{"formula": "acidic hydrolysis of SiH₃-H with H₃O⁺ in aqueous solution (Si–H bond scission)", "case": "explicit solvation by 3 extra waters, 1 molar etchant, direct channel, not via an adduct", "xc": "ωB97M-V/SMD//B3LYP-D4", "remark": "this method missed its lab check; probably too high, as the hydronium must stay beside the bond", "effective activation Gibbs energy at 25 °C (maximum rise above the lowest preceding minimum, reactants included) [kJ mol⁻¹]": 130.9, "base-10 logarithm of the per-bond Eyring rate in s⁻¹ at 25 °C and an etchant concentration of 1 mol L⁻¹": -10.1, "log_10 of the per-bond second-order Eyring rate constant (M⁻¹ s⁻¹) at 25 °C in the dilute limit": -10.1}
{"formula": "the aqueous cleavage of the Si-Si bond of SiH2(SiH3)-SiH3 (a cluster model of silicon) by HF", "case": "4 further explicit waters, etchant at 1 mol/L, direct path with no adduct", "xc": "PBE0-D3(BJ)/SMD//B3LYP-D4", "remark": "this method missed its lab check", "effective activation Gibbs energy at 25 °C (maximum rise above the lowest preceding minimum, reactants included) [kJ mol⁻¹]": 112.5, "base-10 logarithm of the per-bond Eyring rate in s⁻¹ at 25 °C and an etchant concentration of 1 mol L⁻¹": -6.9}
{"formula": "aqueous cleavage of the Si-Ge bond of Si(OH)2-Ge on an edge of a ten-atom cage cut from silicon and capped with H, as on a (100) face, with Si elsewhere (a cluster model of SiGe) by HF", "case": "3 added explicit waters, c(etchant) = 1 mol/L, along the associative path", "xc": "LC-ωPBE-D3(BJ)/SMD//B3LYP-D4", "remark": "this method missed its lab check; ωB97M-V's barriers for Ge and SiGe are far above those from measured etch rates", "effective activation Gibbs energy at 25 °C (maximum rise above the lowest preceding minimum, reactants included) [kJ mol⁻¹]": 59.1, "base-10 logarithm of the per-bond Eyring rate in s⁻¹ at 25 °C and an etchant concentration of 1 mol L⁻¹": 2.4}
{"formula": "aqueous-phase H₂O₂/HCl oxidation of the Si–Si bond in a SiF₃-SiH₃ cluster representing silicon", "case": "stepwise oxidation by 1 molar preassociated etchant with 3 added explicit waters", "xc": "PBE0-D3(BJ)/SMD//B3LYP-D4", "remark": "this method missed its lab check", "effective activation Gibbs energy at 25 °C (maximum rise above the lowest preceding minimum, reactants included) [kJ mol⁻¹]": 55.9, "decadic logarithm of the Eyring–Polanyi rate per bond in s⁻¹ at 25 °C with the pre-formed etchant complex at 1 mol dm⁻³": 3.0}
{"formula": "Si–Ge bond oxidation in Si(OH)₂F-GeH₃ (SiGe cluster model) by aqueous H₂O₂", "case": "3 additional explicit water molecules, 1 M etchant, stepwise oxidation", "xc": "ωB97M-V/SMD//B3LYP-D4", "remark": "this method missed its lab check; ωB97M-V's barriers for Ge and SiGe are far above those from measured etch rates", "effective activation Gibbs energy at 25 °C (maximum rise above the lowest preceding minimum, reactants included) [kJ mol⁻¹]": 85.2, "base-10 logarithm of the per-bond Eyring rate in s⁻¹ at 25 °C and an etchant concentration of 1 mol L⁻¹": -2.1, "log_10 of the per-bond second-order Eyring rate constant (M⁻¹ s⁻¹) at 25 °C in the dilute limit": -2.1}
{"formula": "the aqueous cleavage of the Si-O bond of SiF3-OSi(OH)3 (a cluster model of SiO2) by H3PO4", "case": "1 further explicit water, etchant at 1 mol/L, an alternative to the lowest path found, associative path", "xc": "ωB97M-V/C-PCM//B3LYP-D4", "remark": "this method missed its lab check; rough, as a constrained structure stands in for a saddle", "effective activation Gibbs energy at 25 °C (maximum rise above the lowest preceding minimum, reactants included) [kJ mol⁻¹]": 50.0}
{"formula": "wet-chemical oxidation of the Si-H bond of SiF₃-H by H₂O₂ with added HF in aqueous solution", "case": "stepwise oxidation by 1 molar preassociated etchant with 3 added explicit waters", "xc": "r²SCAN-D4/SMD//B3LYP-D4", "remark": "this method missed its lab check", "effective activation Gibbs energy at 25 °C (maximum rise above the lowest preceding minimum, reactants included) [kJ mol⁻¹]": 33.2, "decadic logarithm of the Eyring–Polanyi rate per bond in s⁻¹ at 25 °C with the pre-formed etchant complex at 1 mol dm⁻³": 7.0}
{"formula": "splitting of the Si–F bond in Si(SiH₃)₃–F (a cluster mimicking Si after halogen-based etching) by molecular water under aqueous conditions", "case": "no further explicit waters, etchant at 1 mol/L, direct path with no adduct", "xc": "DLPNO-CCSD(T)/CBS//B3LYP-D4 plus ωB97M-V/SMD solvation", "remark": "this method missed its lab check", "effective activation Gibbs energy at 25 °C (maximum rise above the lowest preceding minimum, reactants included) [kJ mol⁻¹]": 140.7, "decadic logarithm of the Eyring–Polanyi rate per bond in s⁻¹ at 25 °C in neat water": -11.8}
{"formula": "aqueous cleavage of the Si-Ge bond of SiH-Ge at a corner of a ten-atom cage cut from silicon and capped with H, as on a (111) face, with Si elsewhere (a cluster model of SiGe) by water", "case": "direct reaction in pure water with no adduct, 3 more waters included explicitly, alternative to the lowest route found", "xc": "LC-ωPBE-D3(BJ)/SMD//B3LYP-D4", "remark": "this method missed its lab check; rough, as a constrained structure stands in for a saddle; ωB97M-V's barriers for Ge and SiGe are far above those from measured etch rates", "effective activation Gibbs energy at 25 °C (maximum rise above the lowest preceding minimum, reactants included) [kJ mol⁻¹]": 151.9}
{"formula": "Ti(OH)₃-NH₂ + HCl reaction in water (Ti–N cleavage, cluster model of an oxidized Ti nitride surface)", "case": "extra explicit H2O: 3, etchant: 1 mol/L, preassociated, pathway: metal binds incoming ligand first", "xc": "PBE0-D3(BJ)/SMD//B3LYP-D4", "remark": "this method missed its lab check; the metal has fewer neighbors than in many solids, so may react far more easily than its film; the metal may hold too few waters; ωB97M-V's barriers on metals are below measured ones", "effective activation Gibbs energy at 25 °C (maximum rise above the lowest preceding minimum, reactants included) [kJ mol⁻¹]": 40.4, "decadic logarithm of the Eyring–Polanyi rate per bond in s⁻¹ at 25 °C with the pre-formed etchant complex at 1 mol dm⁻³": 5.7}
{"formula": "the aqueous cleavage of the Si-Ge bond of Si(OH)3-Ge(GeH3)3 (a cluster model of SiGe) by HF2⁻", "case": "3 further explicit waters, etchant at 1 mol/L, associative path", "xc": "r²SCAN-D4/SMD//B3LYP-D4", "remark": "this method missed its lab check; ωB97M-V's barriers for Ge and SiGe are far above those from measured etch rates", "effective activation Gibbs energy at 25 °C (maximum rise above the lowest preceding minimum, reactants included) [kJ mol⁻¹]": 55.2, "base-10 logarithm of the per-bond Eyring rate in s⁻¹ at 25 °C and an etchant concentration of 1 mol L⁻¹": 3.1}
{"formula": "the aqueous cleavage of the Si-O bond of Si(CH2Cl)(CH3)2-OSiH3 (a cluster model of a silylated oxide or low-k film) by water", "case": "3 further explicit waters, in pure water, an alternative to the lowest path found, associative path", "xc": "ωB97M-V/SMD//B3LYP-D4", "remark": "this method missed its lab check", "effective activation Gibbs energy at 25 °C (maximum rise above the lowest preceding minimum, reactants included) [kJ mol⁻¹]": 137.0}
{"formula": "the aqueous oxidation of the Si-Ge bond of SiH2(GeH3)-GeH3 (a cluster model of SiGe) by HO2⁻", "case": "no further explicit waters, etchant at 1 mol/L, multistep oxidation", "xc": "PBE0-D3(BJ)/SMD//B3LYP-D4", "remark": "this method missed its lab check; another path, with a much lower barrier, may be taken instead; with so few waters the barrier may be far off; ωB97M-V's barriers for Ge and SiGe are far above those from measured etch rates", "effective activation Gibbs energy at 25 °C (maximum rise above the lowest preceding minimum, reactants included) [kJ mol⁻¹]": 30.7, "base-10 logarithm of the per-bond Eyring rate in s⁻¹ at 25 °C and an etchant concentration of 1 mol L⁻¹": 7.4}
{"formula": "Sc–N bond cleavage in Sc(OH)F(H₂O)-NHSc(OH)₂(H₂O) (a cluster model of ScN) by OH⁻ in aqueous solution", "case": "extra explicit H2O: 3, etchant: 1 mol/L, reaction type: hydrolysis", "xc": "ωB97M-V/SMD//B3LYP-D4", "remark": "this method missed its lab check; the metal has fewer neighbors than in many solids, so may react far more easily than its film; the metal may hold too few waters; ωB97M-V's barriers on metals are below measured ones; forms with a further bridge, which can be much lower, were left out", "effective activation Gibbs energy at 25 °C (maximum rise above the lowest preceding minimum, reactants included) [kJ mol⁻¹]": 43.3, "base-10 logarithm of the per-bond Eyring rate in s⁻¹ at 25 °C and an etchant concentration of 1 mol L⁻¹": 5.2}
{"formula": "Si-N bond breaking by 2 HF (aqueous, Si3N4 cluster model Si(NHSiH₃)F₂-NHSiH₃)", "case": "3 additional explicit water molecules, 1 M preassociated etchant, associative pathway", "xc": "r²SCAN-D4/SMD//B3LYP-D4", "remark": "this method missed its lab check; ωB97M-V's Si-N barriers are far below those from measured etch rates", "effective activation Gibbs energy at 25 °C (maximum rise above the lowest preceding minimum, reactants included) [kJ mol⁻¹]": 42.7, "decadic logarithm of the Eyring–Polanyi rate per bond in s⁻¹ at 25 °C with the pre-formed etchant complex at 1 mol dm⁻³": 5.3}
{"formula": "the aqueous cleavage of the Si-H bond of SiH(CH3)2-H (a cluster model of hydrogen-rich SiC or SiCO) by HF2⁻", "case": "3 further explicit waters, etchant at 1 mol/L, direct path with no adduct", "xc": "LC-ωPBE-D3(BJ)/SMD//B3LYP-D4", "remark": "this method missed its lab check", "effective activation Gibbs energy at 25 °C (maximum rise above the lowest preceding minimum, reactants included) [kJ mol⁻¹]": 89.0, "base-10 logarithm of the per-bond Eyring rate in s⁻¹ at 25 °C and an etchant concentration of 1 mol L⁻¹": -2.8}
{"formula": "[B(OH)₃-OSiH₃]⁻ B-O bond cleaved by HF in water (cluster model of borosilicate glass)", "case": "reactants plus 3 explicit H2O, etchant conc. 1 M, dissociative mechanism", "xc": "PBE0-D3(BJ)/SMD//B3LYP-D4", "remark": "this method missed its lab check", "effective activation Gibbs energy at 25 °C (maximum rise above the lowest preceding minimum, reactants included) [kJ mol⁻¹]": 40.5, "base-10 logarithm of the per-bond Eyring rate in s⁻¹ at 25 °C and an etchant concentration of 1 mol L⁻¹": 5.7}
{"formula": "aqueous oxidation of the Si-Sb bond of Si(OH)3-SbH2 (a cluster model of antimony-doped silicon) by H2O2", "case": "3 additional explicit water molecules, 1 M etchant, stepwise oxidation", "xc": "PBE0-D3(BJ)/SMD//B3LYP-D4", "remark": "this method missed its lab check", "effective activation Gibbs energy at 25 °C (maximum rise above the lowest preceding minimum, reactants included) [kJ mol⁻¹]": 82.9, "base-10 logarithm of the per-bond Eyring rate in s⁻¹ at 25 °C and an etchant concentration of 1 mol L⁻¹": -1.7}
{"formula": "Ge–Si bond cleavage in Ge(SiH₃)₂(OH)-SiH₃ (a cluster model of SiGe) by HF together with H₃O⁺ in aqueous solution", "case": "adduct-free direct pathway, 1 M etchant as a preformed complex, 3 added explicit waters", "xc": "PBE0-D3(BJ)/SMD//B3LYP-D4", "remark": "this method missed its lab check; ωB97M-V's barriers for Ge and SiGe are far above those from measured etch rates", "effective activation Gibbs energy at 25 °C (maximum rise above the lowest preceding minimum, reactants included) [kJ mol⁻¹]": 163.5, "decadic logarithm of the Eyring–Polanyi rate per bond in s⁻¹ at 25 °C with the pre-formed etchant complex at 1 mol dm⁻³": -15.8}
{"formula": "the aqueous cleavage of the Si-O bond of SiF3-OSi(OH)3 (a cluster model of SiO2) by HF2⁻", "case": "4 further explicit waters, etchant at 1 mol/L, associative path", "xc": "PBE0-D3(BJ)/SMD//B3LYP-D4", "remark": "this method missed its lab check", "effective activation Gibbs energy at 25 °C (maximum rise above the lowest preceding minimum, reactants included) [kJ mol⁻¹]": 28.0, "base-10 logarithm of the per-bond Eyring rate in s⁻¹ at 25 °C and an etchant concentration of 1 mol L⁻¹": 7.9}
{"formula": "silicon oxidation by aqueous H₂SO₅ in the cluster approximation (Si-Si bond of Si(SiH₃)₂F-SiH₃)", "case": "stepwise oxidation by 1 molar preassociated etchant with 3 added explicit waters", "xc": "LC-ωPBE-D3(BJ)/SMD//B3LYP-D4", "remark": "this method missed its lab check", "effective activation Gibbs energy at 25 °C (maximum rise above the lowest preceding minimum, reactants included) [kJ mol⁻¹]": 117.8, "decadic logarithm of the Eyring–Polanyi rate per bond in s⁻¹ at 25 °C with the pre-formed etchant complex at 1 mol dm⁻³": -7.8}
{"formula": "rupture of the Si–N linkage of Si(NH₂)(OH)₂-NHSiH₃, a molecular model of silicon nitride, by HF together with H₃PO₄ in aqueous medium", "case": "3 additional explicit water molecules, 1 M preassociated etchant, associative pathway", "xc": "ωB97M-V/SMD//B3LYP-D4", "remark": "this method missed its lab check; probably overstates the barrier, as another protonated group would leave first; ωB97M-V's Si-N barriers are far below those from measured etch rates", "effective activation Gibbs energy at 25 °C (maximum rise above the lowest preceding minimum, reactants included) [kJ mol⁻¹]": 55.7, "decadic logarithm of the Eyring–Polanyi rate per bond in s⁻¹ at 25 °C with the pre-formed etchant complex at 1 mol dm⁻³": 3.0}
{"formula": "Si-Si bond cleavage in Si(SiH₃)F₂-SiH₃ (a cluster model of silicon) by OH⁻ in aqueous solution", "case": "no added explicit waters, c(etchant) = 1 mol dm⁻³, via an associative pathway", "xc": "PBE0-D3(BJ)/SMD//B3LYP-D4", "remark": "this method missed its lab check; with so few waters the barrier may be far off", "effective activation Gibbs energy at 25 °C (maximum rise above the lowest preceding minimum, reactants included) [kJ mol⁻¹]": 34.7, "base-10 logarithm of the per-bond Eyring rate in s⁻¹ at 25 °C and an etchant concentration of 1 mol L⁻¹": 6.7}
{"formula": "Si–O bond cleavage in Si(OH)₂F-OSiH₃ (a cluster model of SiO₂) by OH⁻ in aqueous solution", "case": "6 additional explicit waters, etchant concentration 1 mol/L, associative mechanism, alternative to the lowest-energy path located", "xc": "ωB97M-V/SMD//B3LYP-D4", "remark": "this method missed its lab check", "effective activation Gibbs energy at 25 °C (maximum rise above the lowest preceding minimum, reactants included) [kJ mol⁻¹]": 58.7}